{"compound": "ordered Ta0.25Nb0.75", "space_group": "Fm-3m", "system": "(211) surface", "method": "r2SCAN meta-GGA", "E_surf [J m⁻²]": 2.61}
{"compound": "Zr2Ni21B6", "space_group": "Fm-3m", "system": "(110) surface, no spin", "method": "r2SCAN meta-GGA", "E_surf [J m⁻²]": 2.61}